Calculated properties

[DFT (PBE)] RuNi (P4/mmm, No. 123), (110) surface plane, 10.9 Å film: N(E) within ~0.2 eV of E_F = 1.487 states/eV per atom
[PW91] CrRe2 (P-3m1, No. 164), (0001) surface plane, 6.6 Å film (remark: doubtful): N(E) within ~0.2 eV of E_F = 0.759 states/eV per atom
[PBE+D3(BJ)] Ta2SSe3 (Pm): N(E) within ~0.2 eV of E_F = 0.702 states/eV per atom
[DFT (PBE)] L12 Fe3Ni (Pm-3m), (111) surface, 8.3 Å film: N(E) within ~0.2 eV of E_F = 1.208 states/eV per atom, spin polarisation of the electronic states near the Fermi level = -68.79 %, highest spin magnetic moment among all atomic sites = 2.740 μB
[DFT (PBEsol)] MoNbN2 (P-6m2, No. 187), (11-20) surface plane, 7.3 Å film: N(E) within ~0.2 eV of E_F = 0.411 states/eV per atom
[DFT (PBEsol)] PdTe2, (10-10) slab, about 11 Å thick (remark: doubtful): N(E) within ~0.2 eV of E_F = 0.327 states/eV per atom
[DFT (PBEsol)] FeCoPt2 (Pmmm): N(E) within ~0.2 eV of E_F = 1.019 states/eV per atom, average Fermi velocity = 3.060 10⁵ m/s, spin polarisation of the electronic states near the Fermi level = -59.54 %, Voigt–Reuss–Hill shear modulus = 108.4 GPa, VRH-averaged elastic modulus E = 282.4 GPa, highest spin magnetic moment among all atomic sites = 2.918 μB
[rev-vdW-DF2] FeVBr6 (R3, No. 146), 2D slab, 2 layers (remark: not the ground state): N(E) within ~0.2 eV of E_F = 1.468 states/eV per atom, spin polarisation of the electronic states near the Fermi level = 8.70 %, highest spin magnetic moment among all atomic sites = 3.557 μB
[r2SCAN meta-GGA] Nb (Im-3m), (111) surface, 5.6 Å film: N(E) within ~0.2 eV of E_F = 0.767 states/eV per atom
[DFT-LDA] ZrHf2Se3Te3 (Cm, No. 8), 2D slab, 2 layers: N(E) within ~0.2 eV of E_F = 0.204 states/eV per atom
[DFT (PBEsol)] NiPdCo (P3m1, No. 156), (11-20) surface plane, 6.5 Å film: N(E) within ~0.2 eV of E_F = 1.205 states/eV per atom, spin polarisation of the electronic states near the Fermi level = -66.93 %, highest spin magnetic moment among all atomic sites = 1.971 μB
[DFT (PBE)] α-Ta, (110) surface plane, 13.9 Å film: N(E) within ~0.2 eV of E_F = 1.318 states/eV per atom